Calculated properties

compound & case & theory & remark & segregation energy from its most stable site in bulk W (negative if bound) (most stable site) [eV] \\
\hline
Si at the grain boundary of a Σ13 (431)[-111] symmetric tilt bicrystal of bcc W & areal solute density 0.98 atoms/nm² & DFT-PBEsol & the same calculation in r2SCAN missed its lab check & -1.08 \\